DFT results

* CO on the clean (001) surface of tetragonal β-Mo₂N-type W₂N, not dissociated, surface concentration 0.68E14 cm-2: rev-vdW-DF2 (remark: the surface is metastable, as it has a lower form) length of the shortest adsorbate-to-surface C-W bond 2.02 Å